DFT results

When AgIn4Sn (Fddd) is calculated with r²SCAN, the Ag 4d contribution to N(EF) in states per eV per Ag atom is 0.056, the In 5s contribution to N(EF) in states per eV per In atom is 0.13, the In 5p contribution to N(EF) in states per eV per In atom is 0.31, the Sn 5s contribution to N(EF) in states per eV per Sn atom is 0.087 and the Sn 5p contribution to N(EF) in states per eV per Sn atom is 0.50.
We ran r²SCAN on SrPt3Al5 (Cmcm) and found that its Sr 4d contribution to N(EF) in states per eV per Sr atom is 0.45, its Pt 5d contribution to N(EF) in states per eV per Pt atom is 0.20 and its Al 3p contribution to N(EF) in states per eV per Al atom is 0.32.
When LaYPd2As2 (P-3m1) is calculated with r²SCAN, the La 5d contribution to N(EF) in states per eV per La atom is 0.53, the La 4f contribution to N(EF) in states per eV per La atom is 0.027, the Y 4d contribution to N(EF) in states per eV per Y atom is 0.17, the Pd 4d contribution to N(EF) in states per eV per Pd atom is 0.054, the As 4s contribution to N(EF) in states per eV per As atom is 0.004 and the As 4p contribution to N(EF) in states per eV per As atom is 0.057.
We ran r²SCAN on ZrNi6Sn (P4/mmm) and found that its Zr 4d contribution to N(EF) in states per eV per Zr atom is 0.13, its Ni 3d contribution to N(EF) in states per eV per Ni atom is 0.21, its Sn 5s contribution to N(EF) in states per eV per Sn atom is 0.019 and its Sn 5p contribution to N(EF) in states per eV per Sn atom is 0.24.
When Sc2Rh5SiB2 (P4/mbm) is calculated with r²SCAN, the Sc 3d contribution to N(EF) in states per eV per Sc atom is 0.16, the Rh 4d contribution to N(EF) in states per eV per Rh atom is 0.21, the Si 3p contribution to N(EF) in states per eV per Si atom is 0.11 and the B 2p contribution to N(EF) in states per eV per B atom is 0.11.
When PtCu2Zn3 (P-3m1) is calculated with r²SCAN, the Pt 5d contribution to N(EF) in states per eV per Pt atom is 0.23, the Cu 3d contribution to N(EF) in states per eV per Cu atom is 0.078 and the Zn 3d contribution to N(EF) in states per eV per Zn atom is 0.008.
We ran r²SCAN on Sr2RhAu3Ge4 (P-4m2) and found that its Sr 4d contribution to N(EF) in states per eV per Sr atom is 0.37, its Rh 4d contribution to N(EF) in states per eV per Rh atom is 0.95, its Au 5d contribution to N(EF) in states per eV per Au atom is 0.13, its Ge 4s contribution to N(EF) in states per eV per Ge atom is 0.075 and its Ge 4p contribution to N(EF) in states per eV per Ge atom is 0.45.
We ran r2SCAN+rVV10 on Tl3ScPu3S8 (R-3m) and found that its Tl 6s contribution to N(EF) in states per eV per Tl atom is 0.004, its Tl 6p contribution to N(EF) in states per eV per Tl atom is 0.017, its Sc 3d contribution to N(EF) in states per eV per Sc atom is 0.006, its Pu 6d contribution to N(EF) in states per eV per Pu atom is 0.033, its Pu 5f contribution to N(EF) in states per eV per Pu atom is 2.44 and its S 3p contribution to N(EF) in states per eV per S atom is 0.025.
When Ca2IrCu3Sn4 (P-4m2) is calculated with r²SCAN, the Ca 3d contribution to N(EF) in states per eV per Ca atom is 0.37, the Ir 5d contribution to N(EF) in states per eV per Ir atom is 0.95, the Cu 3d contribution to N(EF) in states per eV per Cu atom is 0.11, the Sn 5s contribution to N(EF) in states per eV per Sn atom is 0.065 and the Sn 5p contribution to N(EF) in states per eV per Sn atom is 0.44.
We ran r²SCAN on Sr5Zn6 (Cmmm) and found that its Sr 4d contribution to N(EF) in states per eV per Sr atom is 1.04 and its Zn 3d contribution to N(EF) in states per eV per Zn atom is 0.006.
We ran r2SCAN+rVV10 on SrAt3 (P21/m) and found that its Sr 4d contribution to N(EF) in states per eV per Sr atom is 0.008 and its At 6p contribution to N(EF) in states per eV per At atom is 0.14.
When PtAu4 (Cmmm) is calculated with r²SCAN, the Pt 5d contribution to N(EF) in states per eV per Pt atom is 0.55 and the Au 5d contribution to N(EF) in states per eV per Au atom is 0.10.
When LaRhAl (Pnma) is calculated with r²SCAN, the La 5d contribution to N(EF) in states per eV per La atom is 0.69, the La 4f contribution to N(EF) in states per eV per La atom is 0.080, the Rh 4d contribution to N(EF) in states per eV per Rh atom is 0.33 and the Al 3p contribution to N(EF) in states per eV per Al atom is 0.50.
We ran r²SCAN on GaHfSe (P4/nmm) and found that its Ga 4s contribution to N(EF) in states per eV per Ga atom is 0.025, its Ga 4p contribution to N(EF) in states per eV per Ga atom is 0.40, its Hf 5d contribution to N(EF) in states per eV per Hf atom is 0.66 and its Se 4p contribution to N(EF) in states per eV per Se atom is 0.12.
When CaLaPt2Zn4 (Amm2) is calculated with r²SCAN, the Ca 3d contribution to N(EF) in states per eV per Ca atom is 0.43, the La 5d contribution to N(EF) in states per eV per La atom is 0.98, the La 4f contribution to N(EF) in states per eV per La atom is 0.14, the Pt 5d contribution to N(EF) in states per eV per Pt atom is 0.17 and the Zn 3d contribution to N(EF) in states per eV per Zn atom is 0.009.
We ran r2SCAN+U on Ba3Ta4MoO15 (P4/mbm) and found that its Ba 5d contribution to N(EF) in states per eV per Ba atom is 0.003, its Ta 5d contribution to N(EF) in states per eV per Ta atom is 0.006, its Mo 4d contribution to N(EF) in states per eV per Mo atom is 0.31 and its O 2p contribution to N(EF) in states per eV per O atom is 0.013.
When MoMn8Ru3 (P3m1) is calculated with r²SCAN, the Mo 4d contribution to N(EF) in states per eV per Mo atom is 1.20, the Mn 3d contribution to N(EF) in states per eV per Mn atom is 0.64 and the Ru 4d contribution to N(EF) in states per eV per Ru atom is 0.85.
We ran r²SCAN on Zr5C3As2 (R-3m) and found that its Zr 4d contribution to N(EF) in states per eV per Zr atom is 0.57, its C 2p contribution to N(EF) in states per eV per C atom is 0.11, its As 4s contribution to N(EF) in states per eV per As atom is 0.011 and its As 4p contribution to N(EF) in states per eV per As atom is 0.30.
We ran r²SCAN on Pd3Cu2Au4 (C2/m) and found that its Pd 4d contribution to N(EF) in states per eV per Pd atom is 0.36, its Cu 3d contribution to N(EF) in states per eV per Cu atom is 0.092 and its Au 5d contribution to N(EF) in states per eV per Au atom is 0.089.
When Sr2LaZn2As4 (C2/m) is calculated with r2SCAN+rVV10, the Sr 4d contribution to N(EF) in states per eV per Sr atom is 0.059, the La 5d contribution to N(EF) in states per eV per La atom is 0.43, the La 4f contribution to N(EF) in states per eV per La atom is 0.072, the Zn 3d contribution to N(EF) in states per eV per Zn atom is 0.008, the As 4s contribution to N(EF) in states per eV per As atom is 0.035 and the As 4p contribution to N(EF) in states per eV per As atom is 0.34.
We ran r²SCAN on Y5Ru (P4/mmm) and found that its Y 4d contribution to N(EF) in states per eV per Y atom is 0.74 and its Ru 4d contribution to N(EF) in states per eV per Ru atom is 0.26.
When Au8In2Si (Cm) is calculated with r²SCAN, the Au 5d contribution to N(EF) in states per eV per Au atom is 0.083, the In 5s contribution to N(EF) in states per eV per In atom is 0.12, the In 5p contribution to N(EF) in states per eV per In atom is 0.37 and the Si 3p contribution to N(EF) in states per eV per Si atom is 0.31.
We ran r²SCAN on Cs3Ag2PbF9 (P-3m1) and found that its Ag 4d contribution to N(EF) in states per eV per Ag atom is 0.99, its Pb 6s contribution to N(EF) in states per eV per Pb atom is 0.31, its Pb 6p contribution to N(EF) in states per eV per Pb atom is 0.029 and its F 2p contribution to N(EF) in states per eV per F atom is 0.18.
We ran r²SCAN on YSc4Se5 (Immm) and found that its Y 4d contribution to N(EF) in states per eV per Y atom is 0.70, its Sc 3d contribution to N(EF) in states per eV per Sc atom is 1.10 and its Se 4p contribution to N(EF) in states per eV per Se atom is 0.069.
When GeAs3 (R-3m) is calculated with r2SCAN+rVV10, the Ge 4s contribution to N(EF) in states per eV per Ge atom is 0.11, the Ge 4p contribution to N(EF) in states per eV per Ge atom is 0.24, the As 4s contribution to N(EF) in states per eV per As atom is 0.024 and the As 4p contribution to N(EF) in states per eV per As atom is 0.16.
When Sc5Rh2Ga5 (Immm) is calculated with r²SCAN, the Sc 3d contribution to N(EF) in states per eV per Sc atom is 0.97, the Rh 4d contribution to N(EF) in states per eV per Rh atom is 0.58, the Ga 4s contribution to N(EF) in states per eV per Ga atom is 0.025 and the Ga 4p contribution to N(EF) in states per eV per Ga atom is 0.40.
We ran r²SCAN on Ca2Pd5Ga2Al (P4/mbm) and found that its Ca 3d contribution to N(EF) in states per eV per Ca atom is 0.20, its Pd 4d contribution to N(EF) in states per eV per Pd atom is 0.17, its Ga 4s contribution to N(EF) in states per eV per Ga atom is 0.091, its Ga 4p contribution to N(EF) in states per eV per Ga atom is 0.42 and its Al 3p contribution to N(EF) in states per eV per Al atom is 0.29.
We ran r²SCAN on Pd2Au5In4 (P2/m) and found that its Pd 4d contribution to N(EF) in states per eV per Pd atom is 0.14, its Au 5d contribution to N(EF) in states per eV per Au atom is 0.061, its In 5s contribution to N(EF) in states per eV per In atom is 0.069 and its In 5p contribution to N(EF) in states per eV per In atom is 0.25.
We ran r²SCAN on Sr2Ir3ZnGe4 (P-4m2) and found that its Sr 4d contribution to N(EF) in states per eV per Sr atom is 0.51, its Ir 5d contribution to N(EF) in states per eV per Ir atom is 0.77, its Zn 3d contribution to N(EF) in states per eV per Zn atom is 0.019, its Ge 4s contribution to N(EF) in states per eV per Ge atom is 0.040 and its Ge 4p contribution to N(EF) in states per eV per Ge atom is 0.48.
We ran r²SCAN on Co2Ni5Pt2 (C2/m) and found that its Co 3d contribution to N(EF) in states per eV per Co atom is 1.09, its Ni 3d contribution to N(EF) in states per eV per Ni atom is 0.96 and its Pt 5d contribution to N(EF) in states per eV per Pt atom is 0.38.
When PdPtZn (Cm) is calculated with r²SCAN, the Pd 4d contribution to N(EF) in states per eV per Pd atom is 0.37, the Pt 5d contribution to N(EF) in states per eV per Pt atom is 0.46 and the Zn 3d contribution to N(EF) in states per eV per Zn atom is 0.008.
When La2Pd4InSn3 (P-4m2) is calculated with r²SCAN, the Sn 5p contribution to N(EF) in states per eV per Sn atom is 0.54.